First-principles data

When CuAl2O4 in Fd-3m, #227 is calculated with r2SCAN+D3(BJ), the average DOS within approximately ±0.4 eV of the Fermi level is 0.422 states/eV per atom, the spin polarization near E_F is -96.64 % and the largest local magnetic moment (spin contribution) is 0.667 μB.
We ran GGA-PBEsol on ZrTi5N6 in C2/m, #12 (+1% uniaxial strain along [100]) and found that its average DOS within approximately ±0.4 eV of the Fermi level is 0.411 states/eV per atom, its strain-induced change in total energy is 1.239 meV atom⁻¹ and its σ (uniaxial, tension positive) is 4.165 GPa.
When Nb2Mo2S3Se5 in P3m1 is calculated with optB86b-vdW (remark: doubtful), the average DOS within approximately ±0.4 eV of the Fermi level is 0.374 states/eV per atom.
When TaPt2Si3 in Pmc21, #26 is calculated with LAK, the average DOS within approximately ±0.4 eV of the Fermi level is 0.272 states/eV per atom.